DFT results

compound; symmetry; system; functional; remark; result
Sr2PdAuIn4; Amm2; (010) surface, 9.1 Å film; DFT (PBEsol); -; work function φ 3.60 eV
LaCuS2; P3m1, No. 156; (11-20) surface plane, film thickness 6.1 Å; DFT-LDA; -; conduction band minimum below the vacuum level 3.02 eV
MoTaS2Se2; P-6m2, No. 187; -; vdW-DF-cx; -; average DOS within approximately ±0.4 eV of the Fermi level 0.453 states/eV per atom
ZrRhSn; P-62c, No. 190; bismuth at the tin position (BiSn), 1 out of 12; SevenNet-0 (machine-learned potential); -; energy of substitution 0.80 eV
La5RuTe4; I4/m; (001) surface, 6.4 Å film; DFT (PBEsol); -; E_surf 0.48 J m-2
V6SnGe; Pm-3, No. 200; gallium at the tin position (Ga_{Sn}), 1 out of 4; r2SCAN meta-GGA; -; average DOS within approximately ±0.4 eV of the Fermi level 1.242 states/eV per atom
FeCo8Ni3; P-31m; -; PET-OMat-S (machine-learned potential); without LO-TO splitting; highest Γ-point phonon frequency 274 cm⁻¹
Pt5PdGe2Si; Amm2, No. 38; (0 1 0) surface plane, film thickness 22.8 Å; DFT-LDA; doubtful: it includes the strain energy of another functional's geometry; E_surf 1.59 J m-2
Ca3Cu4Ga4; I-43m, No. 217; (0 0 1) surface plane, film thickness 11.1 Å; HISS; -; average DOS within approximately ±0.2 eV of the Fermi level 0.492 states/eV per atom
IrRh6Co7; P3m1, No. 156; -; r2SCAN meta-GGA; -; "average DOS within approximately ±0.4 eV of the Fermi level 1.016 states/eV per atom; DOS spin polarization near EF -18.63 %; maximum site-projected spin moment 2.100 μ_B"
Zn6SeTe5; Cm; Al substituting for Zn (site 3 of 6), 1 in 18; PBEsol+D3; doubtful: it includes the strain energy of another functional's geometry; energy of substitution 0.66 eV
Co2PtNi2; I4/mmm, No. 139; -; r2SCAN meta-GGA; -; ΔHf -0.02 eV atom⁻¹
SrCaNCl; R3m; (11-20) surface, 7.5 Å film; HISS; -; theoretical smallest direct gap 1.975 eV
SrCaPtAu; F-43m; (110) surface, 5.1 Å film; DFT-LDA; doubtful: it includes the strain energy of another functional's geometry; E_surf 0.65 J m-2
MgCd2Zn2Se5; R3m, No. 160; -; r2SCAN meta-GGA; -; cell volume per atom 25.8 Å³ per atom
PtCuAl2; Fm-3m, No. 225; neutral antisite platinum on the copper sublattice (PtCu), 32-atom supercell, referenced to the pure elements; HSE06 hybrid DFT; doubtful: it includes the strain energy of another functional's geometry; ΔEf -1.30 eV
HfMoN2; P-6m2, No. 187; -; DFT (PBEsol); without LO-TO splitting; highest Γ-point phonon frequency 551 cm⁻¹
SrSiO3; Pm-3m; Nb substituting for Si, 1 in 8; r2SCAN meta-GGA; -; total spin moment ms of the cell 1 μ_B
MoNi4; I4/m; (100) surface, 5.7 Å film; DFT (PBEsol); -; E_surf 3.25 J m-2
USeO5; P2_1/m, No. 11; freestanding sheet, 1 monolayer; r²SCAN+D3(BJ); -; energy of cleavage 0.40 J m-2
CrCo5; -; (100) film, about 7 Å thick ({110} on the underlying cubic axes); DFT-LDA; doubtful; work function φ 4.53 eV
Ag2HgGeSSe3; Cm, No. 8; -; r2SCAN meta-GGA; doubtful: the gap is so narrow that the bands may be inverted; direction-averaged hole mass mh (harmonic mean) 0.236 m₀
Ag4TeSeS6; P1, No. 1; -; PBEsol+D3; doubtful: it includes the strain energy of another functional's geometry; ΔHf -0.03 eV atom⁻¹
Sr4PbS5; I4/mmm, No. 139; antimony at the sulfur position (SbS) (next to 6 Sr), 1 out of 25; SevenNet-l3i5 (machine-learned potential); -; energy of substitution 3.46 eV